Computed values

GGA-PBEsol gives F at the Σ3 (111)[1-10] symmetric tilt grain boundary in bcc W (1.44 solute atoms per nm²) (remark: the same calculation in r2SCAN missed its lab check) a segregation energy from its most stable site in bulk W (negative if bound) (most stable site) of -2.79 eV.